Computed values

rubidium molybdenum fluoride RbMoF4 [P4/mbm, No. 127] by PBE with spin-orbit coupling in second variation -> magneto-crystalline anisotropy coefficient K within GGA-PBE 0.30 MJ/m³, PBE magnetic anisotropy energy (MAE) per magnetic atom 0.190 meV, PBE orbital magnetic moment of the most magnetic atom -0.084 μ_B
RbReF5 [P4/mmm] by PBE with spin-orbit coupling in second variation -> magneto-crystalline anisotropy coefficient K within GGA-PBE -13.38 MJ/m³, PBE magnetic anisotropy energy (MAE) per magnetic atom -11.038 meV, PBE orbital magnetic moment of the most magnetic atom -0.268 μ_B
CaNi5 [P6/mmm] by PBE with spin-orbit coupling in second variation -> magneto-crystalline anisotropy coefficient K within GGA-PBE 1.23 MJ/m³, PBE magnetic anisotropy energy (MAE) per magnetic atom 0.123 meV, PBE orbital magnetic moment of the most magnetic atom 0.039 μ_B
tetragonal Sr2FeOsO6 by PBE with spin-orbit coupling in second variation -> magneto-crystalline anisotropy coefficient K within GGA-PBE 5.73 MJ/m³, PBE magnetic anisotropy energy (MAE) per magnetic atom 2.177 meV, PBE orbital magnetic moment of the most magnetic atom 0.074 μ_B